DFT results

HfWC (P31m) by GGA-PBEsol -> enthalpy of formation -0.46 eV atom⁻¹
barium indate (Ba2In2O5) (I-42m) by GGA-PBEsol -> enthalpy of formation -2.07 eV atom⁻¹
Pd2AgAu (P2/m) by GGA-PBEsol -> enthalpy of formation -0.07 eV atom⁻¹
YScGeO5 (C2/c) by GGA-PBEsol -> enthalpy of formation -2.92 eV atom⁻¹